compound & space group & functional & remark & ΔE$_{mix}$ vs. P6/mmm LuYIr$_6$B$_4$ and P6/mmm LuYIr$_6$C$_4$ [meV atom⁻¹] \\
\hline
Ir$_6$YLuB$_2$C$_2$ & P$\bar{6}$m2 & revPBE & doubtful: it includes the strain energy of another functional's geometry & -5.548 \\
Ir$_6$YLuBC$_3$ & P$\bar{6}$m2 & revPBE & doubtful: it includes the strain energy of another functional's geometry & -3.128 \\